First-principles data

We ran PET-OMat-S (machine-learned potential) on RbMg4P2Sb [P4/mmm] and found that its bulk modulus is 26 GPa.

We ran PBEsol on AlZnAsS [R3m] and found that its bulk modulus is 73 GPa.

We ran PET-OMat-S (machine-learned potential) on Zn2PdNi [P4/mmm] and found that its bulk modulus is 142 GPa.

When Mo3Al intermetallic [Immm] is calculated with MACE-MPA-0 (machine-learned potential), the bulk modulus is 240 GPa.

When Al3InP2SbAs [Cm] is calculated with PBE0, the bulk modulus is 72 GPa.

When TaCoRh intermetallic [C2/m] is calculated with HSE06, the bulk modulus is 269 GPa.

When Cu3CdZn2Te6 (copper cadmium zinc telluride) [P3m1] is calculated with PBEsol, the bulk modulus is 54 GPa.

When Hf5TiFe4Ni2 intermetallic [I4/mmm] is calculated with PBEsol, the bulk modulus is 180 GPa.

We ran PET-OMat-S (machine-learned potential) on NbVRh4Sn2 intermetallic [Cmmm] (remark: not the ground state) and found that its bulk modulus is 186 GPa.

When MgHfNi2 intermetallic [Fm-3m] is calculated with SevenNet-0 (machine-learned potential), the bulk modulus is 144 GPa.

We ran HSE06 on BaPtAs2 [P2/m] and found that its bulk modulus is 61 GPa.

We ran PBEsol on YNi2Ge (yttrium nickel germanide) [R-3m] and found that its bulk modulus is 112 GPa.